## GaAlP2 [P-4m2], -1.5% uniaxial strain along [100]
PBEsol results
energy relative to the unstrained cell: 1.960 meV/atom
uniaxial stress, positive in tension: -2.013 GPa

## ordered In0.25Al0.75P0.75Sb0.25 [No. 156]
r²SCAN results
lowest optical phonon at the zone centre (negative if imaginary): 50.98 cm⁻¹

## KNa2S2SbSe2 [No. 42]
PBEsol results
remark: doubtful: the cell and its end members may not have kept one structure
energy of mixing from Na3SbS2Se2 and K3SbS2Se2 in the Fmm2 structure: -15.21 meV/atom

## NiSi2Sr [No. 166]
r²SCAN+rVV10 results
resistivity times mean free path, ρλ (in the basal plane): 14.90 10⁻¹⁶ Ω m²
resistivity times mean free path, ρλ (along c): 27.67 10⁻¹⁶ Ω m²

## LaNiSr2 [No. 99], constrained to the Ca2LaNi lattice
vdW-DF-cx results
density of states within about 0.2 eV of the Fermi level: 0.807 states/eV per atom
mean Fermi velocity: 2.620 10⁵ m/s

## davemaoite (monocalcium silicate) [No. 221], +4.5% biaxial strain parallel to (110)
r²SCAN results
remark: doubtful: two programs disagree under PBEsol
static dielectric constant: 51.9
observed: unstrained CaSiO3 (wollastonite, P-1): static permittivity 6.2

## Be2P2Sr [No. 139]
PBEsol results
remark: doubtful
mean electronic relative permittivity: 11.96
mean lattice thermal conductivity at 300 K: 7.117 W/(m K)
lattice thermal conductivity across the c axis at 300 K: 8.057 W/(m K)
lattice thermal conductivity along the c axis at 300 K: 5.238 W/(m K)
mean lattice thermal conductivity at 300 K with a single isotope of each element: 7.133 W/(m K)
long-wavelength refractive index (mean over directions): 3.459

## HfNb2Ta2 [No. 12]
PBEsol results
bulk modulus: 170 GPa